Calculated properties

At the PBEsol+DMFT level, Nb2V2S5Te3 in Pm shows a largest lasting moment of a d shell in the paramagnet of 0.886 μB, a largest instantaneous moment of a d shell of 1.974 μB and a mass enhancement of the quasiparticles of 1.550.
At the DFT-PBEsol level, Cd2Hg2STe3 in Cm shows a volume of 31.8 Å³/atom.
At the HSE06+D3(BJ) level, a two-dimensional structure of In7GaSe5S3 in Pm (2 monolayers) shows an electron effective mass of 0.19 m_e.
According to PET-OMat-S (machine-learned potential), a neutral Ga vacancy (V_Ga) (site 3 of 3) in Ca2ZnGa4Al3 intermetallic in P-4m2 (30-atom supercell, referenced to the pure elements) has a formation energy of 1.32 eV.
According to DFT-PBEsol, a (001)-oriented surface of V3CrMn intermetallic in Cmcm (slab thickness = 6.1 Å) has a density of states within about 0.2 eV of the Fermi level of 1.200 states/eV per atom.
According to r2SCAN-L, Rb2IBrF2 in Cmcm (remark: doubtful: it includes the strain energy of another functional's geometry) has a formation energy of -1.95 eV/atom.
According to DFT-PBEsol, a (110)-oriented surface of TiNiAl2 intermetallic in P4/mmm (slab thickness = 8.0 Å) has a mean distance to the nearest neighbour of 2.499 Å, a distance between the film's outermost nuclei of 6.066 Å and a shortest distance between two atoms of 2.381 Å.
According to HSE06+D3(BJ), hafnium tantalum selenide (Hf2TaSe6) in R-3 has a computed band gap of 0.00 eV.